## amorphous Si₃N₄ with areal densities of 4.3 × 10¹⁴ NH₂/cm² and 4.3 × 10¹⁴ NH/cm², I atom (in HfI3; bonded to Hf; one of 3 alike) of reacted HfI4 (split into HfI3 (on N) and I (on Si)), areal coverage of 0.86 per square nanometer
r2SCAN+rVV10 results
remark: one small patch, and a learned potential made the glass; the surface is metastable, as it has a lower form; other products may be lower
I–Hf bond length: 2.85 Å
vertical position with respect to the top non-H surface atom prior to adsorption: 1.0 Å